| crystal | space group | system | method | result | measured |
|---|---|---|---|---|---|
| InB3N4 | Pmm2 | - | rev-vdW-DF2 | D_calc 3.700 g/cm³; mean nearest-neighbour distance 1.527 Å; unit cell dimension a 2.690 Å; unit cell dimension b 6.612 Å; unit cell dimension c 5.129 Å; mean bond length between the In site and its 3 nearest neighbours 1.889 Å | - |
| Nb3VB4 | Pm | - | DFT (PBE) | D_calc 7.081 g/cm³; mean nearest-neighbour distance 2.106 Å; unit cell dimension a 4.618 Å; unit cell dimension b 3.128 Å; unit cell dimension c 6.054 Å; conventional unit cell angle β 90.78 degrees | - |
| Ca3TiCP2 | P-6m2 | - | DFT (PBE) | D_calc 2.570 g/cm³; mean nearest-neighbour distance 2.601 Å; unit cell dimension a 3.796 Å; unit cell dimension c 12.53 Å; mean bond length between the P site and its 6 nearest neighbours 2.823 Å | - |
| ZnSn5O6 | Pm | at 2.5 GPa | r²SCAN+D3(BJ) | D_calc 6.886 g/cm³; mean nearest-neighbour distance 2.082 Å; mean bond length between the Zn site and its 3 nearest neighbours 1.986 Å | - |
| MnCoAl2 | P4/mmm | - | DFT (PBEsol) | D_calc 5.921 g/cm³; mean nearest-neighbour distance 2.482 Å; unit cell dimension a 4.075 Å; unit cell dimension c 2.835 Å; mean bond length between the Co site and its 8 nearest neighbours 2.482 Å | - |
| Ca4PSbO | Cmcm | ordering with Amm2 symmetry, 78% of pairs unlike | DFT (PBEsol) | D_calc 3.370 g/cm³; mean nearest-neighbour distance 2.596 Å; unit cell dimension a 6.417 Å; unit cell dimension b 15.66 Å; unit cell dimension c 6.455 Å | - |
| ordered Zn0.5Cd0.5S | P4/mmm | - | DFT (PBEsol) | D_calc 5.585 g/cm³; mean nearest-neighbour distance 2.620 Å; unit cell dimension a 3.705 Å; unit cell dimension c 5.240 Å; mean bond length between the Zn site and its 6 nearest neighbours 2.620 Å | - |
| fluorite-type CoSi2 | Fm-3m | biaxially strained by +2.4% in the (001) plane | DFT (PBE) | D_calc 4.875 g/cm³; mean nearest-neighbour distance 2.336 Å; minimum first-shell coordination distance d_min of Si 2.336 Å; maximum distance from Si to its first-shell neighbors 2.336 Å; ε_⊥ (normal to the (001) plane) -2.781 % | unstrained CoSi2 (cubic, Fm-3m): density = 4.954 g/cm³ |
| Mg3CuO4 | Pm-3m | -0.5% biaxial strain in the (001) plane | r2SCAN meta-GGA | D_calc 4.545 g/cm³; mean nearest-neighbour distance 2.086 Å; minimum first-shell coordination distance d_min of Cu 2.086 Å; maximum distance from Cu to its first-shell neighbors 2.104 Å; ε_⊥ (normal to the (001) plane) 0.388 % | - |
| Ba3AlNbO7 | I4mm | - | DFT (PBEsol) | D_calc 6.174 g/cm³; mean nearest-neighbour distance 2.131 Å; unit cell dimension a 3.980 Å; unit cell dimension c 21.87 Å; Ba-site bond distance averaged over the first neighbor shell 2.768 Å | - |
| ilmenite MgSnO3 | - | - | DFT (PBE) | D_calc 5.417 g/cm³; mean nearest-neighbour distance 2.063 Å; unit cell dimension a 5.329 Å; unit cell dimension c 14.28 Å; mean bond length between the Sn site and its 3 nearest neighbours 2.058 Å | a = 5.234 Å (rhombohedral) |
| rock-salt PbTe | Fm-3m | +1.2% uniaxial strain along [001] | DFT (PBEsol) | D_calc 8.253 g/cm³; mean nearest-neighbour distance 3.216 Å; minimum first-shell coordination distance d_min of Pb 3.216 Å; maximum distance from Pb to its first-shell neighbors 3.256 Å; strain averaged over the two transverse directions -0.035 % | unstrained PbTe (Fm-3m): density = 8.16 g/cm³ (300 K) |
| Na2TaNbO6 | Pmm2 | - | DFT (PBE) | D_calc 5.447 g/cm³; mean nearest-neighbour distance 2.067 Å; unit cell dimension a 3.960 Å; unit cell dimension b 7.919 Å; unit cell dimension c 4.043 Å; mean bond length between the Na site and its 12 nearest neighbours 2.830 Å | - |
| TiSn2S3Se3 | Cm | - | r²SCAN+rVV10 | D_calc 4.811 g/cm³; mean nearest-neighbour distance 2.553 Å; unit cell dimension a 19.27 Å; unit cell dimension b 3.666 Å; unit cell dimension c 6.045 Å; conventional unit cell angle β 90.82 degrees | - |
| Hf2VS6 | P-3m1 | - | PBE+D3(BJ) | D_calc 5.582 g/cm³; mean nearest-neighbour distance 2.480 Å; unit cell dimension a 3.494 Å; unit cell dimension c 16.89 Å; mean bond length between the V site and its 6 nearest neighbours 2.412 Å | - |
| Co3Ni2Ag | P-3m1 | - | DFT (PBE) | D_calc 9.189 g/cm³; mean nearest-neighbour distance 2.490 Å; unit cell dimension a 2.582 Å; unit cell dimension c 12.58 Å; mean bond length between the Ag site and its 12 nearest neighbours 2.677 Å | - |
| B2 NiAl | Pm-3m | - | DFT (PBEsol) | D_calc 6.042 g/cm³; mean nearest-neighbour distance 2.482 Å; unit cell dimension a 2.866 Å; mean bond length between the Ni site and its 12 nearest neighbours 2.610 Å | density = 5.9 g/cm³ (298 K), a = 2.881 Å (B2) |
| Ga2NSb | P3m1 | - | r2SCAN meta-GGA | D_calc 6.039 g/cm³; mean nearest-neighbour distance 2.269 Å; unit cell dimension a 3.153 Å; unit cell dimension c 17.59 Å; mean bond length between the Sb site and its 4 nearest neighbours 3.059 Å | - |
| Ba3Hf3Al2C2 | P-4m2 | - | DFT (PBE) | D_calc 6.874 g/cm³; mean nearest-neighbour distance 2.613 Å; unit cell dimension a 4.789 Å; unit cell dimension c 10.80 Å; C-site bond distance averaged over the first neighbor shell 2.144 Å | - |
| CsP2BiSe6 | P21 | - | DFT (PBE) | D_calc 4.544 g/cm³; mean nearest-neighbour distance 2.415 Å; unit cell dimension a 7.224 Å; unit cell dimension b 7.848 Å; unit cell dimension c 11.37 Å; conventional unit cell angle β 95.80 degrees | - |
| ThP2C | R-3m | - | r2SCAN meta-GGA | D_calc 7.482 g/cm³; mean nearest-neighbour distance 2.000 Å; unit cell dimension a 8.094 Å; unit cell dimension c 10.77 Å; P-site bond distance averaged over the first neighbor shell 1.698 Å | - |
| 1T-TiSe2 | P-3m1 | - | rev-vdW-DF2 | D_calc 5.324 g/cm³; mean nearest-neighbour distance 2.554 Å; unit cell dimension a 3.520 Å; unit cell dimension c 5.981 Å; mean bond length between the Ti site and its 6 nearest neighbours 2.554 Å | density = 5.26 g/cm³ (hexagonal), a = 3.53 Å (hexagonal) |
| Sr3CaPtO6 | R-3c | - | DFT (PBE) | D_calc 6.089 g/cm³; mean nearest-neighbour distance 2.232 Å; unit cell dimension a 9.831 Å; unit cell dimension c 11.61 Å; mean bond length between the Ca site and its 6 nearest neighbours 2.358 Å | - |
| ordered Ru2Ge0.5Si0.5 | P-6m2 | - | DFT (PBE) | D_calc 10.09 g/cm³; mean nearest-neighbour distance 2.507 Å; unit cell dimension a 4.254 Å; unit cell dimension c 5.301 Å; Ru-site bond distance averaged over the first neighbor shell 2.715 Å | - |